Calculated properties

Formula & Symmetry & System & Method & Remark & Result \\
\hline
niobium disilicide & P6$_2$22 & Al diffusion via vacancies, on Si's site, paired with a vacancy of Si, rich limits set by the pure elements or spontaneous vacancies, ignoring other compounds & r2SCAN meta-GGA & this method missed its lab check; diffusion in real samples may be far faster & Nb-rich activation energy for diffusion via equilibrium vacancies 2.49 eV; Si-rich activation energy for diffusion via equilibrium vacancies 3.29 eV \\
pentatitanium trisilicide & P6$_3$/mcm & Ga diffusion via vacancies, on Ti's site, paired with a vacancy of Ti, rich limits set by the pure elements or spontaneous vacancies, ignoring other compounds & PBEsol on r2SCAN geometries & the same calculation in r2SCAN missed its lab check; an upper bound; diffusion in real samples may be far faster & Ti-rich activation energy for diffusion via equilibrium vacancies 5.23 eV; Si-rich activation energy for diffusion via equilibrium vacancies 3.89 eV \\
dititanium nitride & P4$_2$/mnm & Ca diffusion via vacancies, on Ti's site, paired with a vacancy of Ti, rich limits set by the pure elements or spontaneous vacancies, ignoring other compounds & RPBE on r2SCAN geometries & the same calculation in r2SCAN missed its lab check; diffusion in real samples may be far faster & Ti-rich activation energy for diffusion via equilibrium vacancies 5.40 eV; N-rich activation energy for diffusion via equilibrium vacancies 3.62 eV \\
TiN & Fm-3m & Ir migration by the vacancy mechanism, on N's site, paired with a vacancy of N, rich limits set by the pure elements or spontaneous vacancies, ignoring other compounds & optB86b-vdW on r2SCAN geometries & the same calculation in r2SCAN missed its lab check; diffusion in real samples may be far faster & Ti-rich activation energy for diffusion via equilibrium vacancies 3.11 eV; N-rich activation energy for diffusion via equilibrium vacancies 5.62 eV \\
Ru$_2$Al$_3$ & I4/mmm & Bi diffusion via vacancies, on Al's site, paired with a vacancy of Al, rich limits set by the pure elements or spontaneous vacancies, ignoring other compounds & optB86b-vdW on r2SCAN geometries & the same calculation in r2SCAN missed its lab check; an upper bound; diffusion in real samples may be far faster & Ru-rich activation energy for diffusion via equilibrium vacancies 2.78 eV; Al-rich activation energy for diffusion via equilibrium vacancies 3.89 eV \\
ScAl & Pm-3m & Co diffusion via vacancies, on Al's site, paired with a vacancy of Al, rich limits set by the pure elements or spontaneous vacancies, ignoring other compounds & r2SCAN meta-GGA & this method missed its lab check; the whole cell distorts, so it may depend on the cell's size; an upper bound; diffusion in real samples may be far faster & Sc-rich activation energy for diffusion via equilibrium vacancies 3.29 eV; Al-rich activation energy for diffusion via equilibrium vacancies 4.28 eV \\
purple plague & Fm-3m & Co diffusion via vacancies, on Al's site, paired with a vacancy of Al, rich limits set by the pure elements or spontaneous vacancies, ignoring other compounds & PBEsol on r2SCAN geometries & the same calculation in r2SCAN missed its lab check; diffusion in real samples may be far faster & Au-rich activation energy for diffusion via equilibrium vacancies 1.95 eV; Al-rich activation energy for diffusion via equilibrium vacancies 2.63 eV \\
rhodium aluminide & Pm-3m & Ge diffusion via vacancies, on Al's site, paired with a vacancy of Al, rich limits set by the pure elements or spontaneous vacancies, ignoring other compounds & r2SCAN meta-GGA & this method missed its lab check; an upper bound; diffusion in real samples may be far faster & Rh-rich activation energy for diffusion via equilibrium vacancies 1.90 eV; Al-rich activation energy for diffusion via equilibrium vacancies 3.69 eV \\
rhenium & P6$_3$/mmc & Fe diffusion via vacancies, on Re's site, paired with a vacancy of Re & PBEsol on r2SCAN geometries & the same calculation in r2SCAN missed its lab check on differences between solutes & E$_a$ for diffusion, equilibrium c$_v$ 5.20 eV; extrinsic diffusion activation energy (fixed vacancy concentration) 1.71 eV \\
molybdenum monocarbide & P-6m2 & Ti diffusion via vacancies, on Mo's site, paired with a vacancy of Mo, rich limits set by the pure elements or spontaneous vacancies, ignoring other compounds & optB86b-vdW on r2SCAN geometries & the same calculation in r2SCAN missed its lab check; diffusion in real samples may be far faster & Mo-rich activation energy for diffusion via equilibrium vacancies 8.87 eV; C-rich activation energy for diffusion via equilibrium vacancies 8.42 eV \\